| compound | symmetry | case | method | result |
|---|---|---|---|---|
| Ti3GaAl2 (001) surface | P2/m | 6.9 Å film | GGA-PBE | work function 4.3 eV |
| hafnium titanate (HfTiO4) | C2/m | (110) slab, 3.6 Å film | GGA-PBEsol | ionization potential 7.6 eV |